According to MACE-MPA-0 (machine-learned potential), a neutral Ne interstitial in TiTaAlC (space group P-6m2) (32-atom cell, from the pure elements) has a formation energy of 0.19 eV.

At the SevenNet-l3i5 (machine-learned potential) level, a neutral missing Be atom (v(Be)) (next to 2 S and 2 Se) in Be2SSe4Zn3 (space group Cm) (30-atom cell, from the pure elements) shows a formation energy of 3.09 eV.

At the r2SCAN level, a neutral Sc-on-Hf antisite in ScHf3N2 (space group P-3m1) (36-atom cell, from the pure elements) shows a formation energy of -0.03 eV.

According to r2SCAN+SOC, a neutral missing In atom (v(In)) in Ag3InMg4 (space group P4/mmm) (64-atom cell, from the pure elements) (remark: doubtful: it includes the strain energy of another functional's geometry) has a formation energy of 0.49 eV.

At the rev-vdW-DF2 level, neutral antisite Si on the Au sublattice (Si(Au)) in AuIr3Si4Y2 (space group C222) (40-atom cell, from the pure elements) (remark: doubtful: it includes the strain energy of another functional's geometry) shows a formation energy of 0.36 eV.

According to HSE06, neutral antisite Al on the Ga sublattice (Al(Ga)) in ordered In0.4Ga0.2Al0.4N (space group I-4m2) (50-atom cell, from the pure elements) (remark: doubtful: it includes the strain energy of another functional's geometry) has a formation energy of -1.75 eV.

At the vdW-DF level, a neutral missing Pt atom (v(Pt)) (next to 6 Al, 2 Pt, 2 Ta and 2 Ti) in Al4Pt2TaTi (space group Pmm2) (32-atom cell, from the pure elements) (remark: doubtful: it includes the strain energy of another functional's geometry) shows a formation energy of 2.41 eV.

At the r2SCAN+rVV10 level, a neutral Ga vacancy (next to 3 Au and 7 Cu) in Au3Cu7Ga4 (space group P-1) (28-atom cell, from the pure elements) (remark: doubtful: it includes the strain energy of another functional's geometry) shows a formation energy of 1.20 eV.

At the HSE06 level, a neutral missing La atom (v(La)) (next to 4 As and 2 Se) in As3La4Se (space group P2/c) (32-atom cell, from the pure elements) (remark: doubtful: it includes the strain energy of another functional's geometry) shows a formation energy of 4.70 eV.

At the AM05 level, a neutral missing Au atom (v(Au)) in AuPtTi6 (space group Pm-3) (32-atom cell, from the pure elements) (remark: doubtful: it includes the strain energy of another functional's geometry) shows a formation energy of 4.47 eV.

At the vdW-DF2 level, a neutral O interstitial in VCo3Si5 (space group I-4m2) (36-atom cell, from the pure elements) (remark: doubtful: it includes the strain energy of another functional's geometry) shows a formation energy of -0.40 eV.

According to r2SCAN+rVV10, a neutral Co vacancy in CoPtF6 (space group P-31c) (48-atom cell, from the pure elements) (remark: doubtful: it includes the strain energy of another functional's geometry) has a formation energy of 5.01 eV.

At the BEEF-vdW level, a neutral missing Ni atom (v(Ni)) in Ni2ScSi (space group P63/mmc) (32-atom cell, from the pure elements) (remark: doubtful: it includes the strain energy of another functional's geometry) shows a formation energy of 1.48 eV.

At the PBEsol level, neutral antisite P on the As sublattice (P(As)) (site 4 of 4) in Al4As4B3P3 (space group R3m) (56-atom cell, from the pure elements) shows a formation energy of -0.67 eV.

At the optPBE-vdW level, a neutral missing La atom (v(La)) in LaPd2Sc (space group P4/mmm) (32-atom cell, from the pure elements) (remark: doubtful: it includes the strain energy of another functional's geometry) shows a formation energy of 0.67 eV.

According to GAM, a neutral missing Zn atom (v(Zn)) (next to 2 Ni and 9 Zn) in NiZn6 (space group Cmcm) (28-atom cell, Ni-rich) (remark: doubtful: it includes the strain energy of another functional's geometry) has a formation energy of 1.27 eV.

According to MACE-MPA-0 (machine-learned potential), a neutral Co vacancy (8-fold site) in TiIr2Co3Al2 (space group P-4m2) (32-atom cell, from the pure elements) has a formation energy of 1.21 eV.

At the r2SCAN level, a neutral missing Mg atom (v(Mg)) (next to 4 Gd and 4 Mg) in GdMg3 (space group Fm-3m) (32-atom cell, Mg-rich) (remark: not the ground state) shows a formation energy of 0.96 eV.

According to PET-OMat-S (machine-learned potential), a neutral missing Ca atom (v(Ca)) in ordered CaZn2Ge0.5Si1.5 (space group P-4m2) (30-atom cell, from the pure elements) has a formation energy of 2.39 eV.

At the r2SCAN+SOC level, a neutral native N interstitial (N(i)) in CaLaN4 (space group C2) (24-atom cell, from the pure elements) (remark: doubtful: it includes the strain energy of another functional's geometry) shows a formation energy of 1.79 eV.

At the AM05 level, a neutral missing Si atom (v(Si)) (site 2 of 2) in ordered Sn0.6Si0.4 (space group Imma) (30-atom cell, Sn-rich) (remark: doubtful: it includes the strain energy of another functional's geometry) shows a formation energy of 2.02 eV.

According to PBEsol, a neutral native F interstitial (F(i)) in F6NaPtRb (space group P312) (27-atom cell, from the pure elements) has a formation energy of 0.02 eV.

According to PET-MAD-S 1.6 (machine-learned potential), a neutral La-on-Cu antisite in La5PdCu2 (space group Fmmm) (32-atom cell, from the pure elements) (remark: doubtful: it relaxed to a cell whose proportions differ from the given one's by over 8%) has a formation energy of 0.81 eV.

According to MACE-MPA-0 (machine-learned potential), a neutral missing W atom (v(W)) in HfN4Nb2W (space group P-6m2) (32-atom cell, from the pure elements) has a formation energy of -2.06 eV.